Crystal, Theory, Remark, Result
Au(100)/Mg2NF(001) interface, r2SCAN+rVV10, this method failed a lab check: work of separation, W_sep 1.44 J m⁻²
P63mc CdSe(11-20) on I4/mmm CaO2(001), r2SCAN+rVV10, -, W_sep 0.292 J m⁻²; d_min (film–substrate) 2.93 Å; potential step due to the interface dipole 0.289 eV
Cu2CdSnTe4(001)/ZnTe(100) interface, r2SCAN+rVV10, -, W_sep 0.912 J m⁻²; d_min (film–substrate) 2.54 Å; potential step due to the interface dipole -0.549 eV
Ni(111) bonded to fluorite-type CaF2(110), r2SCAN+rVV10, this method failed a lab check: a work of adhesion's change between two substrates, W_sep 0.570 J m⁻²; interfacial work of adhesion (bounded above by 2γ of the metal) 0.565 J m⁻²; Young–Dupré contact angle 140 degrees